According to DFT (r2SCAN), SrCu3O4 (Cmmm) has a crystal density of 5.35 g cm⁻³ and an atomization energy per atom of 4.43 eV per atom.
At the r2SCAN+rVV10 level, RbCu2Sb2 (I4/mmm) shows an enthalpy of formation of -0.17 eV per atom.
According to DFT (r2SCAN), Li4CuCl5 (P2/c) has a magnetic moment of 0.00 μB per atom.
At the DFT (PBE) level, ullmannite-type IrSbSe shows a crystal density of 10.61 g cm⁻³ and an atomization energy per atom of 4.66 eV per atom. In experiments on it, the density is 11.04 g/cm³ (pyrite type, 298 K, ordered, X-ray density).
According to DFT (r2SCAN), SrGeN2 (P212121) has a magnetic moment of 0.00 μB per atom.
At the DFT (r2SCAN) level, V3WAl2C2 (P3m1) shows an enthalpy of formation of -0.46 eV per atom.
According to r2SCAN+U+rVV10, vanadyl dichloride (Imm2) has a maximum local magnetic moment of 0.73 Bohr magnetons and a magnetization of 0.00 T.
According to DFT (r2SCAN), CsSmSn (P4/nmm) (remark: 4f moments left out) has a magnetic moment of 0.00 μB per atom.
At the r2SCAN+D4 level, Bi2SeS2 (P3m1) shows a crystal density of 6.73 g cm⁻³ and a formation energy with respect to competing phases of 19 meV/atom.
According to DFT (r2SCAN), Pb3Mo2F12 (P-6) has an enthalpy of formation of -2.54 eV per atom.
At the r2SCAN+rVV10 level, Si2(CN2)N2 (Aea2) shows an atomic volume of 13.1 Å3/atom.
According to DFT (r2SCAN), TiVSn (I4mm) has a magnetic moment of 0.33 μB per atom.